Q: What does transition-state theory on rev-vdW-DF2//r²SCAN+rVV10 give for the reaction Mo(NMe2)4 → Mo(NMe2)3* + NMe2* (Mo(NMe2)4 = tetrakis(dimethylamido)molybdenum) at a full inhibitor layer of (dimethylamino)trimethylsilane (bound by SiMe3(NMe2) → SiC5H14N* + ½ H2; 2.0 per nm²) on bare Mo(110) (1.54 nm² cell, gas at 10 Pa) (remark: not checked against measurements; a structure isn't fully relaxed; from a constrained structure, not a true saddle; the inhibitors move aside, over an unknown barrier; the top may be a constrained point on the way into the layer; with estimated vibrations)?
A: The lg(k/s⁻¹) for the reaction starting from the adsorbed state, 250 °C is -22.3.

Q: What does LAK on r²SCAN geometries give for a Ga atom (bonded to 4 O; to 5 O without the defect; 2.29 Å from the defect) at an O vacancy (charge 0; the missing O was bonded to 2 In and 1 Ga; nearest metals In at 1.7 Å, In at 1.9 Å, Ga at 2.3 Å, In at 3.3 Å and In at 3.7 Å) in non-crystalline In–Ga–Zn oxide with [In]:[Ga]:[Zn] = 3:1:2 (remark: such values missed their lab check; a learned potential made the glass; it may ionize in a larger cell; the sign means little, as η is near 1)?
A: The ⁷¹Ga C_Q is -22.0 MHz.

Task: estimate the LAK result for La2IrIn8 [P4/mmm] (r2SCAN structure).
Answer: areal ballistic conductance for transport normal to the (001) plane 0.265 ×10¹⁵ S/m², areal ballistic conductance for transport normal to the (100) plane 0.462 ×10¹⁵ S/m², areal ballistic conductance for transport normal to the (110) plane 0.484 ×10¹⁵ S/m², areal ballistic conductance for transport normal to the (101) plane 0.450 ×10¹⁵ S/m² and areal ballistic conductance for transport normal to the (111) plane 0.471 ×10¹⁵ S/m²

Q: What does LAK on r²SCAN geometries give for an O atom (neighbours Ga at 1.86 Å (which has 4 O), Ga at 1.92 Å (5 O), In at 2.08 Å (6 O); 2.45 Å from the defect) at interstitial H (charge -1; as H on metal; nearest metals Zn at 1.7 Å, Ga at 1.9 Å, Ga at 2.5 Å, Ga at 2.8 Å and Zn at 3.1 Å) in non-crystalline In–Ga–Zn oxide with [In]:[Ga]:[Zn] = 1:2:1 (remark: such values missed their lab check; a learned potential made the glass; usually not the lowest form at this charge; includes a lasting rearrangement of the glass)?
A: The C_Q (e²qQ/h) of ¹⁷O is 4.07 MHz and the quadrupolar asymmetry parameter ηQ is 0.70.

Task: estimate the ωB97M-V//ωB97X-D3(BJ) result for gaseous CoH(CO)3 (name: tricarbonylhydridocobalt).
Answer: Co(3d) character of the attached electron's orbital at the anion's equilibrium geometry 36 %, C(2p) character of the attached electron's orbital at the anion's equilibrium geometry 28 %, H(1s) character of the attached electron's orbital at the anion's equilibrium geometry 15 %, O(2p) character of the attached electron's orbital at the anion's equilibrium geometry 11 %, Co(4s) character of the attached electron's orbital at the anion's equilibrium geometry 5 % and proportion of the additional electron's orbital in the relaxed negative ion not described by the free atoms' occupied shells 5 %

Q: What does ωB97M-V//ωB97X-D3(BJ) give for the gas-phase dissociative ionization e⁻ + AuMe(C2H4) → AuMe⁺ + C2H4 + 2 e⁻ (remark: not checked against measurements)?
A: The thermochemical reaction threshold ΔE(0 K) is 10.43 eV.

Q: What does scalar-relativistic Hartree-Fock give for the isolated neutral Cl–K diatomic system (zero of energy at infinitely separated atoms, lowest electronic state obtained) (remark: not checked against measurements)?
A: The interatomic potential at 1 Å is 91.77 eV, the interatomic potential at 1.1 Å is 61.65 eV, the interatomic potential at 1.2 Å is 43.13 eV, the interatomic potential at 1.3 Å is 31.24 eV, the interatomic potential at 1.4 Å is 22.89 eV and the interatomic potential at 1.5 Å is 16.95 eV.

Q: What does DFT-r2SCAN give for Si [Fd-3m] (in shear on (111) along [-1-12], other stresses relaxed)?
A: The strain energy at 21% shear strain is 183.0 meV atom⁻¹.

Task: estimate the r²SCAN ΔSCF result for interstitial oxygen complexed with a carbon substitutional on silicon in quartz (silica) [P3_221] (charge 0, atom: O with 1 C at 1.41 Å and 1 O at 1.46 Å, part of the defect) (remark: such values missed their lab check).
Answer: O 1s binding energy shift with respect to the pristine bulk 1.56 eV, initial-state contribution to the O 1s core-level shift relative to the perfect crystal 2.10 eV and final-state contribution to the O 1s core-level shift relative to the perfect crystal -0.54 eV

Q: What does r²SCAN-D4//PBE0-D3(BJ) give for the gas-phase reaction TiCl(OMe)3 → Ti(OMe)3 + Cl?
A: The bond dissociation enthalpy at 298 K is 444.8 kJ mol⁻¹.

Task: estimate the r²SCAN-D4//ωB97X-D3(BJ) result for the gas-phase dissociative ionization e⁻ + TiF(OH)2 → Ti(OH)2 + F⁺ + 2 e⁻ (remark: not checked against measurements).
Answer: thermochemical reaction threshold ΔE(0 K) 23.99 eV

Q: What does r²SCAN+rVV10 give for one Kr atom in amorphous porous organosilicate (SiCOH) with a 2:3 molar ratio of methyl groups to silicon (Si27C18O45H54 structural model) (static geometry at the minimum-energy site of one simulation cell, centre 3.13 Å from the closest atom of the guest-free glass, closest contact Kr···H = 3.15 Å) (remark: the glass is a bond-switching model)?
A: The highest harmonic normal-mode frequency of the gas species with the glass network fixed is 30 cm⁻¹, the 2nd highest harmonic eigenfrequency of the guest with the glass immobilised is 20 cm⁻¹ and the 3rd largest harmonic wavenumber of the guest species with the host immobilized is 20 cm⁻¹.

Q: What does harmonic transition-state theory on RPBE//rev-vdW-DF2 give for AlHBr2(ads) → AlHBr(ads) + Br(ads) on Al-terminated Al3Ta(110)?
A: The lg(k_fwd/s⁻¹) at 200 °C is 6.9, the lg(k_fwd/s⁻¹) at 300 °C is 7.9, the lg(k_fwd/s⁻¹) at 400 °C is 8.6, the 300 °C reverse rate constant per site at unit coverages, log10(k/s⁻¹) is 11.2 and the log10 of the reaction probability per incident gas molecule at 300 °C is 0.0.

Q: What does r²SCAN+rVV10 give for t-Hf0.25Zr0.75O2:Sr (P42/nmc) with 3.12% Sr on the cation sublattice and 1.56% charge-compensating V_O on the O sublattice (zero stress, one Zr24Hf7SrO63 special quasirandom structure (SQS)) (remark: not checked against measurements; the tetragonal cell is distorted, and is tetragonal only on average)?
A: The pseudocubic lattice parameter, shortest axis is 5.100 angstrom, the intermediate pseudocubic lattice constant is 5.100 angstrom and the longest cell edge in the pseudocubic setting is 5.177 angstrom.

Q: What does HSE06 on r²SCAN geometries give for an O atom (bonded to 1 In and 2 Ga; 3.90 Å from the defect) at interstitial H (charge -1; as a hydroxyl; nearest metals Ga at 2.4 Å, Ga at 2.5 Å, Ga at 2.5 Å, Ga at 2.7 Å and In at 3.3 Å) in non-crystalline In–Ga–Zn oxide with [In]:[Ga]:[Zn] = 1:3:2 (remark: such values missed their lab check; a learned potential made the glass; it may ionize in a larger cell; metals trap two of the electrons, and in HSE06 such forms are almost never as stable as charge +1)?
A: The C_Q (e²qQ/h) of ¹⁷O is 4.42 MHz.

Q: What does DD-PBE0 give for Cl_O in a-InGaZnO4 (oxygen position formerly bound to one gallium (1.92 Å) and three zinc atoms (1.94, 1.99, 2.06 Å)) (remark: a learned potential made the glass; not checked against measurements; one site in one model)?
A: The (+1/-1) defect level below the bottom of the conduction band is -0.80 eV.

Task: estimate the harmonic transition-state theory on RPBE//rev-vdW-DF2 result for the reaction MoO(OH)* → MoO* + OH* on Mo/Si-terminated tetragonal MoSi2(110).
Answer: lg(k_fwd/s⁻¹) at 200 °C -5.5, lg(k_fwd/s⁻¹) at 300 °C -2.3, lg(k_fwd/s⁻¹) at 400 °C -0.1 and 300 °C reverse rate constant per site at unit coverages, log10(k/s⁻¹) 8.9

Q: What does ωB97X-D3(BJ) give for gaseous SeHEt (name: ethylhydridoselenium)?
A: The Hirshfeld charge q(Se) is -0.04 e, the Hirshfeld atomic charge of the terminal H on the Se centre is 0.04 e and the sum of Hirshfeld atomic charges over the CH2CH3 ligand is 0.00 e.

Task: estimate the RPBE-D3//r²SCAN+rVV10 result for clean p(2×2) Ge(100) with tilted (buckled) surface dimers and adsorbed SiH2 (molecularly adsorbed at 0.78 per nm²) (remark: the same calculation in r2SCAN+rVV10 missed its lab check).
Answer: ΔE_ads (negative means binding) -2.56 eV

Task: estimate the DFT-r2SCAN result for an O atom (bonded to 2 In and 1 Zn; 2.53 Å from the defect) at interstitial H (charge -1; as H on metal; nearest metals In at 1.9 Å, In at 2.0 Å, In at 2.2 Å, Zn at 2.9 Å and Ga at 3.2 Å) in non-crystalline In–Ga–Zn oxide with [In]:[Ga]:[Zn] = 2:2:1 (remark: not checked against measurements; a learned potential made the glass; usually not the lowest form at this charge; without the cell's charged background, about 0.2 eV higher per unit of positive charge; with the core hole its sign may differ).
Answer: initial-state contribution to the O 1s binding energy shift from the average over O atoms in the defect-free film -0.39 eV and O 1s binding energy shift in the initial-state approximation, relative to the same atom without the defect -0.46 eV

Q: What does rev-vdW-DF2 give for the reaction CH2OH* → CHOH* + H* on Mo/N-terminated β-Mo2N(001) (remark: not checked against measurements; the program warned about an electronic state)?
A: The energy of reaction with all species adsorbed separately is 0.07 eV.

Q: What does ωB97M-V//r²SCAN+rVV10 give for PhSH adsorbed on bare Cu2O(111) (molecularly adsorbed at 0.81 per nm²) (remark: not checked against measurements)?
A: The ΔE_ads (negative means binding) is -1.90 eV.

Q: What does PBEsol + Boltzmann transport with a constant mean free path give for LaMg3 [Fm-3m] (r2SCAN structure) (remark: the same calculation in r2SCAN missed its lab check)?
A: The Hall carrier concentration nH at 295 K (from the magnitude of the mean RH) is 3.20 ×10²² cm⁻³ and the Hall mobility at 295 K divided by the mean free path in nm is 1.16 cm²/Vs.

Task: estimate the scalar-relativistic CCSD(T) result for the isolated neutral Al–S diatomic system (zero of energy at infinitely separated atoms, lowest electronic state obtained) (remark: not checked against measurements).
Answer: interatomic potential at 0.4 Å 1020.2 eV, interatomic potential at 0.45 Å 771.6 eV, interatomic potential at 0.5 Å 568.0 eV, interatomic potential at 0.6 Å 320.6 eV, interatomic potential at 0.7 Å 193.2 eV and interatomic potential at 0.8 Å 123.3 eV